Simulation summary

## α-cristobalite SiO2(101) with 4.9 single silanols per nm², Ga atom (bonded to 3 C, and to O of the surface) of intact adsorbed Ga(iPr)3, coverage 0.61 per nm²
HSE06 ΔSCF on r2SCAN+rVV10 geometries results
remark: not checked against measurements
core-level Ga 2p3/2 binding-energy shift (relative to Ga bonded to 3 C in gaseous Ga(iPr)3): -1.15 eV

## reaction Rh(EtCp)(chd)* + O* → Rh(cyclo[CH2CHCHCHCHCH])(EtCp)* + OH* on Rh(211) precovered with 7.9 O per nm², 1.78 nm² cell, chd: 1,3-cyclohexadiene
optB88-vdW//rev-vdW-DF2 results
remark: the same calculation in rev-vdW-DF2 missed its lab check on clean surfaces' barriers; the surface itself rearranges; the layer rearranges into a higher form than its reference, and a lower one may exist; the barrier may be too low, as DFT didn't follow the whole path; the clean surface's cell may differ in width
change in apparent activation energy relative to the clean surface, both measured from the gas phase: 1.82 eV

## ruthenium metal [#194], defect pair of interstitial hydrogen and off-center fluorine substituting for ruthenium, 96-site cell, pair separation 2.05 Å, no common host neighbours, F with 3 and H with 3 Ru neighbours
r2SCAN results
shortest H-Ru interatomic distance: 1.81 Å

## amorphous In-Ga-Zn-O (In:Ga:Zn = 2:1:1), O atom (bonded to 1 In and 2 Ga; 2.57 Å from the defect) at interstitial H (charge -1; as a hydroxyl; nearest metals Ga at 2.2 Å, Zn at 2.3 Å, In at 2.4 Å, In at 3.0 Å and In at 3.0 Å)
HSE06 on r2SCAN geometries results
remark: such values missed their lab check; a learned potential made the glass; it may ionize in a larger cell; metals trap two of the electrons, and in HSE06 such forms are almost never as stable as charge +1
C_Q (e²qQ/h) of ¹⁷O: 5.74 MHz

## uncovered (110) face of molybdenum, F atom (bonded to 3 Mo of the surface; one of 4 alike) of reacted SF4 (split into S (on Mo) and 4 × F (on Mo)), adsorption density 0.89 nm⁻²
r2SCAN on r2SCAN+rVV10 geometries results
remark: other products may be lower
Bader atomic charge q(F) in the electronic ground state: -0.74 e
net Bader charge of the core-ionized fluorine atom, core-hole charge included: -0.07 e
adsorbate Bader electron gain in the core-hole state (overstates charge transfer): 0.38
full span of initial-state F 1s XPS shifts within the set of like atoms (highest − lowest): 0.15 eV

## orthorhombic antipolar Hf$_{0.5}$Zr$_{0.5}$O$_{2}$ (space group No. 61, Pbca) containing magnesium on 6.25% of its cation sites and charge-balancing oxygen vacancies on 3.12% of its O sites, polar-phase (111) in-plane lattice, ε$_{∥}$ = 0%, this phase in its lowest-energy epitaxial orientation, single quasirandom Hf$_{15}$Zr$_{15}$Mg$_{2}$O$_{62}$ supercell
r2SCAN+rVV10 results
average Bader charge of Mg: 1.77 e
average Bader charge of Hf: 2.72 e
average Bader charge of Zr: 2.68 e
average Bader charge of O: -1.36 e

## AlN, C-for-N substitution paired with a Ca-for-Al substitution (CN–CaAl), q = +4, point group C1
PBEsol at r2SCAN's lattice results
C-N bond distance at the defect site: 1.182 Å

## layer of adsorbed C5H5 on an Ir(100) slab, periodic surface cell of 1.19 square nanometres
rev-vdW-DF2 results
remark: not checked against measurements
E$_{form}$ per adsorbate (mean, 0.8 nm⁻², reference states CH$_{4}$(g), H$_{2}$(g)): 2.88 eV
E$_{form}$ per adsorbate (mean, 1.7 nm⁻², reference states CH$_{4}$(g), H$_{2}$(g)): 2.94 eV
E$_{form}$ per adsorbate (mean, 2.5 nm⁻², reference states CH$_{4}$(g), H$_{2}$(g)): 3.06 eV
E$_{form}$ per adsorbate (mean, 3.4 nm⁻², reference states CH$_{4}$(g), H$_{2}$(g)): 3.12 eV

## amorphous InGaO_x (In/Ga = 1/2), O atom (bonded to 3 In and 1 Ga; 2.48 Å from the defect) at an O vacancy holding two H (charge 0; as two H on metals; the missing O was bonded to 2 Ga; nearest metals Ga at 1.7 Å, Ga at 1.9 Å, Ga at 2.6 Å, In at 3.4 Å and In at 3.5 Å)
LAK on r2SCAN geometries results
remark: such values missed their lab check; a learned potential made the glass; includes a lasting rearrangement of the glass
C_Q (e²qQ/h) of ¹⁷O: 3.56 MHz

## a 3-atom Nb cluster on bare Ge(100), with buckled dimers (p(2×2)), lowest form found, unreacted with the surface
rev-vdW-DF2 results
remark: the same calculation in r2SCAN+rVV10 missed its lab check; may include a change of the surface itself; an atom lies within the surface; rests on an intact structure that is metastable against reacting with the surface; the flat form isn't level
energy to remove one atom from the cluster as an isolated adatom: 1.09 eV

## Al on the Ir site at the coincidence interface between IrAl(110) and O-terminated α-quartz SiO$_{2}$(0001), one antisite atom per 1.27 nm², 10:6 coincidence of surface cells, 0° rotation, SiO$_{2}$ strained by 1.4% and -0.6%
r2SCAN results
remark: not checked against measurements; an idealized interface, with no sites tried inside the SiO2; the partner has distorted; the host has moments that may be an artifact
impurity segregation energy at the most favourable site with respect to a substitutional lattice site in bulk IrAl (negative = exothermic): -5.19 eV

## hydrolysis of the Si–O bond in SiF$_{3}$-OTi(OH)$_{3}$ (titanium silicate cluster model) by water in aqueous solution, microsolvated by 3 additional waters, in pure water, associative channel, not the lowest located
PBE0-D3(BJ)/SMD//B3LYP-D4 results
remark: this method missed its lab check; the metal has fewer neighbors than in many solids, so may react far more easily than its film; the metal may hold too few waters; forms with a further bridge, which can be much lower, were left out
effective activation Gibbs energy at 25 °C (maximum rise above the lowest preceding minimum, reactants included): 57.9 kJ mol⁻¹